Simulation summary

Co2NiPd (P21/m)
functional: optB88-vdW
net magnetization: 1.08 μB/atom

C6H5I2N (P2_12_12_1)
functional: HSE06+D3(BJ)
calculated lowest direct bandgap: 3.807 eV
directional harmonic mean hole mass ⟨1/mh*⟩⁻¹: 3.760 m₀

InRh (C2/m)
functional: mBEEF
electronic density of states near the Fermi level (within about 0.2 eV): 0.521 states/eV per atom
mean magnitude of the group velocity on the Fermi surface: 5.310 10⁵ m/s

FeMnGe (P6_3/mmc)
functional: GGA-PBEsol
volume per atom: 11.7 Å^3/atom

CrKRb2I6 (P-3m1)
functional: GGA-PBEsol
enthalpy of formation: -1.20 eV atom⁻¹

CuOsLa2Si4 (Amm2)
functional: SevenNet-0 (machine-learned potential)
enthalpy of formation: -0.66 eV atom⁻¹

TiMgO3 (I4/m)
functional: r²SCAN
remark: doubtful
electron effective mass: 6.78 m₀

ZnLiNaO2 (P3m1), ε = -3.6% along [0001], all other strain components zero
functional: TASK
electron effective mass: 0.39 m₀

GaScYN3 (Imm2)
functional: GGA-PBEsol
remark: without LO-TO splitting
top zone-centre optical mode: 579 cm⁻¹

NiPt2Sc (I4/mmm)
functional: r²SCAN
volume per atom: 15.0 Å^3/atom

Mo2TaHfZr4C8 (C2/m), (001) in-plane biaxial strain of -1%
functional: r²SCAN
maximum first-shell Zr–neighbour separation r_max: 2.327 Å
(001) out-of-plane strain: 0.608 %

YFe2CoC (P4/mmm)
functional: HSE06
electronic density of states near the Fermi level (within about 0.2 eV): 0.322 states/eV per atom
near-EF spin polarization: -78.97 %
largest single-site spin moment (m_max): 2.761 Bohr magnetons